{"compound": "reaction C2H2* → 2 CH* on Ir(111) precovered with 7.8 CH per nm²", "system": "in-plane cell area 1.03 nm²", "method": "r²SCAN+rVV10//rev-vdW-DF2", "remark": "the same calculation in rev-vdW-DF2 missed its lab check on clean surfaces' barriers; the barrier may be too high, as the path starts above the reactants' lowest state", "activation barrier from the adsorbed reactant [eV]": 1.20, "reverse activation barrier from the separately adsorbed products [eV]": 1.37}
{"compound": "CH2NH* → CH2N* + H* on Mo(111)", "method": "optB88-vdW//rev-vdW-DF2", "remark": "the same calculation in rev-vdW-DF2 missed its lab check", "activation barrier from the adsorbed reactant [eV]": 1.13, "energy of the transition state relative to the gas-phase reactant [eV]": -1.21}
{"compound": "reaction Al(acac)(CH3)* → Al(CH3)* + acac* on Ru(10-15)", "system": "acac: acetylacetonate", "method": "rev-vdW-DF2", "remark": "this method missed its lab check; the saddle is mainly another motion than the bond's breaking", "activation barrier from the adsorbed reactant [eV]": 1.00}
{"compound": "reaction Ti(CH3CH(CH3)O)3(CH3C(CH3)O)* → Ti(CH3CH(CH3)O)3* + CH3C(CH3)O* on Si-terminated C54-TiSi2(111)", "method": "rev-vdW-DF2", "remark": "this method missed its lab check", "activation barrier from the adsorbed reactant [eV]": 0.75}
{"compound": "the reaction SiH* → H* + Si* on Rh(211)", "method": "optB88-vdW//rev-vdW-DF2", "remark": "the same calculation in rev-vdW-DF2 missed its lab check", "activation barrier from the adsorbed reactant [eV]": 0.04}